First-principles data

compound; system; functional; remark; Bader effective charge of neon [e]; maximum displacement d_max of any glass atom [Å]; glass-network distortion energy ΔE_dist [eV]
MgAl2O4 in non-crystalline form; one Ne atom, at one cell's bottleneck, in a ring of 2 Al, 2 Mg and 4 O atoms, centred 1.86 Å from the nearest atom of the undisturbed glass, closest contact Ne to Al 2.13 Å, at the transition state; r2SCAN+rVV10; a learned potential made the glass; -0.08; 0.39; 0.66
Y2Si2O7 in non-crystalline form; one Ne atom, guest stationary in the most stable position of one cell, its centre 2.5 Å from the nearest atom of the empty glass, nearest guest–host pair Ne–O at 2.56 Å; r2SCAN+rVV10; a learned potential made the glass; -0.03; 0.06; 0.02